crystal, symmetry, functional, remark, lowest optical phonon at the zone centre (negative if imaginary) [cm⁻¹]
Ba4Ag2O, P21/m, SevenNet-0 (machine-learned potential), -, -26.40
Co3Ni2, R-3m, PBEsol, -, 97.41
NiSbTe, P213, MACE-MPA-0 (machine-learned potential), -, 67.43
IrCo4Ni2, R3m, PBEsol, -, 60.47
CrMn2Ni, Fm-3m, PBEsol, doubtful, 227.3
SrGaTaO5, C2/c, MACE-MPA-0+D3(BJ) (machine-learned potential), -, 61.78
PtCu4, I4/m, MEAM (force field), -, 132.5
NbW5Mo4, P4/mmm, MACE-MPA-0 (machine-learned potential), -, 55.45
La2Pd2Cu, Immm, PBEsol, -, 73.93
Mn6Co5Pt, Immm, SevenNet-0 (machine-learned potential), -, 53.09
Sc2Cu2Zn3, C2/m, PBEsol, -, 87.71
CuSn4, P4/nbm, LDA, -, 18.20
PdAu3Cu2In3, P-62m, PET-MAD-S 1.6 (machine-learned potential), -, 25.06
YPd2Sn, P63/mmc, PBEsol, -, 65.71
SrPd4Si4, I4/m, PBEsol, -, 24.88
W7Ni6, R-3m, PET-OMat-S (machine-learned potential), -, 75.42